Calculated properties

[DFT (r2SCAN)] orthorhombic Tb3NiSi2 (Pnma), (101) facet, terminated by Tb over Tb and TbSi: vertical relaxation of surface terbium (negative towards the centre of the slab) = -0.10 Å
[r2SCAN with HSE06 band edges] normal spinel magnesium orthotitanate (Fd-3m), Mg_i (remark: further charges may be stable): ε(1+/2+) − Ev = 3.30 eV, Ec − ε(1+/2+) = 3.00 eV
[DFT (r2SCAN)] YRuGa3 (Pm-3m), neutral Ru vacancy, Ru-rich: formation energy E_f = 2.2 eV
[DD-RSH-CAM] monoclinic HfO2 (P21/c), O vacancy, site 4e at 0.43 0.17 0.66 (remark: further charges may be stable): 0–0 transition energy for hole capture starting from charge state +1 = 4.38 eV, Franck–Condon shift for hole capture at charge +1 = 1.26 eV, mean phonon energy ħω for hole capture at q = +1 = 50 meV, lower bound on the Huang–Rhys factor S for hole capture in charge state +1 = 25.3, classical energy barrier for hole capture by multiphonon emission at charge +1 = 1.95 eV, PL band maximum ħω_max for radiative capture of a VBM hole in charge state +1 = 3.13 eV